Calculated properties

1. trigonal BaSrPd₂P₂ (P-3m1, no. 164), (11-20) face, 4.1 Å thick film: HISS (remark: doubtful: it includes the strain energy of another functional's geometry) γ$_{surf}$ 0.83 J/m^2
2. (110) ZrFe$_2$SrO$_6$ surface (Pmn2$_1$, #31), t$_{film}$ = 8.8 Å: r2SCAN (remark: not the ground state; doubtful: it includes the strain energy of another functional's geometry) γ$_{surf}$ 1.42 J/m^2
3. Al$_2$CuAu$_7$ (I4/mmm, #139), neutral aluminum monovacancy, 30-site supercell, all Δμ = 0 relative to the elemental phases: r2SCAN+D3(BJ) formation enthalpy 1.53 eV
4. Al$_5$NiCoTi$_4$ (Pm, #6): MACE-MPA-0 (machine-learned potential) G$_{VRH}$ 52.27 GPa, isotropic Young's modulus in the Voigt–Reuss–Hill (VRH) scheme 136.8 GPa, highest Γ-point phonon frequency of the simulation cell 367.5 cm^-1, Ti$_4$Co$_2$Al$_5$–Ti$_4$Ni$_2$Al$_5$ mixing energy (P2/m endmembers as reference) -0.911 meV per atom, Poisson's ratio (Voigt–Reuss–Hill average) 0.308, isotropic aggregate V$_P$ 6.526 km s⁻¹
5. VWTaC3 (P3m1), Cr substituting for V, 1 in 4: WC (remark: doubtful: it includes the strain energy of another functional's geometry) substitution energy 1.37 eV
6. AgY$_5$SeS$_3$ (Cm, #8): r2SCAN heat of formation -1.82 eV/atom
7. L21 GaMnCo$_2$, platinum substituting for gallium, substitution level 1/8: r2SCAN D(E) averaged from about 0.4 eV below to about 0.4 eV above E$_F$ 0.751 states/eV per atom, near-E$_F$ spin polarization -11.30 %, M$_{tot}$ per cell 42.12 μB, largest atomic spin magnetic moment 3.202 μB
8. Li6UO6 (R-3m), (10-11) surface, 15.5 Å film: r2SCAN+D4 electron affinity (EA) 2.56 eV
9. (100) AgAuMn surface (I4mm, #107), t$_{film}$ = 8.3 Å: HSEsol electron work function 4.13 eV
10. ScInSnF6 (P3): r2SCAN+rVV10 (remark: doubtful) K$_0$ 22 GPa
11. Pt$_2$La$_3$Si$_4$ (C2/m, #12), neutral lanthanum monovacancy (site 2 of 2), 27-site supercell, all Δμ = 0 relative to the elemental phases: WC (remark: doubtful: it includes the strain energy of another functional's geometry) formation enthalpy 4.95 eV
12. (100) RhCoBaGe$_2$ surface (I$\bar{4}$m2, #119), t$_{film}$ = 6.1 Å: PET-OMat-S (machine-learned potential) γ$_{surf}$ 1.01 J/m^2
13. GaZnBa (P$\bar{6}$m2, #187), lithium substituting for gallium, substitution level 1/8: r2SCAN cell parameter a 4.446 Å, unit-cell parameter c 5.109 Å, average distance from the impurity site to the 3 nearest atoms 2.820 Å, relative change in volume per atom 1.648 %
14. Ir2CoGa4 (R-3m), neutral Co-on-Ga antisite (13-fold site), 28-atom cell, from the pure elements: r2SCAN formation enthalpy 0.37 eV
15. Nb$_3$Ta$_2$Zr (P4/mmm, #123), neutral nitrogen in an interstitial position, 24-site supercell, all Δμ = 0 relative to the elemental phases: PBEsol formation enthalpy -3.53 eV
16. (100) Ga$_2$AuPt$_2$ surface (P4/mbm, #127), t$_{film}$ = 7.4 Å: HSE06 calculated VBM–CBM gap 0.00 eV
17. Ce$_2$Si$_7$ (Cmmm, #65): PBEsol atomic volume 16.8 Å3/atom
18. rocksaline MoMgN$_2$, sodium substituting for molybdenum, substitution level 1/8: r2SCAN cell parameter a 2.944 Å, unit-cell parameter c 10.45 Å, average distance from the impurity site to the 6 nearest atoms 2.231 Å, relative change in volume per atom 1.685 %
19. Cu$_2$V, (101) slab, film thickness ~10 Å, {331}-oriented with respect to the parent cubic axes, Ag in place of the outermost Cu: r2SCAN D(E) averaged from about 0.2 eV below to about 0.2 eV above E$_F$ 0.775 states/eV per atom, near-E$_F$ spin polarization -1.76 %, largest atomic spin magnetic moment 1.402 μB
20. V7Ru (Im-3m), Nb substituting for V (next to 8 V), 1 in 28: r2SCAN substitution energy 0.36 eV
21. orthorhombic AgNbSe₃ (#63), (100) slab, 3.5 Å thick film: HISS (remark: doubtful: this k-mesh is coarse for a metal) valence band maximum below the vacuum level 6.65 eV
22. ZnTi$_3$CN (P$\bar{3}$m1, #164), neutral carbon monovacancy, 48-atom supercell: r2SCAN D(E) averaged from about 0.4 eV below to about 0.4 eV above E$_F$ 0.479 states/eV per atom
23. RhSn2 (I4/mcm), As substituting for Sn, 1 in 16: PBEsol substitution energy 0.51 eV
24. Ta$_3$Hf (P4/mmm, #123): HSE06 polycrystalline shear wave velocity 1.689 km s⁻¹, Debye temperature (elastic) 212.9 K